Crystal  Space group  System  Functional  Remark  Result
vapor-phase ligand metathesis of SiBr₄ with SiH₂Cl₂ giving SiHBr₃ and SiHBrCl₂  -  -  transition-state theory with Eckart tunneling on PW6B95-D3(BJ)//ωB97X-D3(BJ)  not checked against measurements  log10(k∞/cm³ molecule⁻¹ s⁻¹) at 100 °C -38.2; log10(k∞/cm³ molecule⁻¹ s⁻¹) at 200 °C -33.3; log10(k∞/cm³ molecule⁻¹ s⁻¹) at 300 °C -30.1; log10(k∞/cm³ molecule⁻¹ s⁻¹) at 400 °C -27.8
*H₂O → *OH + *H on CH₂CHCH₂*-precovered Rh(111), 3.0 CH₂CHCH₂* nm⁻²  -  1.01 nm² cell  harmonic transition-state theory on r2SCAN+rVV10//rev-vdW-DF2  the same calculation in rev-vdW-DF2 missed its lab check on clean surfaces' barriers; the slab's lower magnetic state isn't used  log10 of the rate constant of the forward reaction in s⁻¹ at 200 °C 5.9; log10 of the rate constant of the forward reaction in s⁻¹ at 300 °C 6.8; log10 of the rate constant of the forward reaction in s⁻¹ at 400 °C 7.5; log10 kb (s⁻¹ per site, unit coverages) at 300 °C 5.2; log10 of the reactive sticking coefficient at 300 °C, neglecting site blocking by the layer -4.1
zincblende zinc(II) sulfide  F-43m  Ti substituting for Zn (Ti_Zn), net spin 1 μB at charge +1 and 2 μB at charge 0  HSE06  such energies were too low in their lab check  vertical emission energy for radiative capture of an electron by the defect in charge state +1 1.12 eV; vertical excitation energy from the defect level to the CBM, initial charge state 0 1.88 eV; vertical emission energy for radiative hole capture at charge state 0 1.49 eV; vertical optical ionization energy, hole to the valence band, initial charge state +1 2.25 eV
bare GaSb(110)  -  etch step (*Sb)2(*SbCl)GaCl → the surface without it + GaCl(g) (GaCl leaving; once the site has reacted with 1 Cl2), 1.58 nm² cell  r2SCAN+rVV10  it's only for a move to another site; the saddle may be that of another motion  q_Bader(Ga, reacting atom) at the TS 0.57 e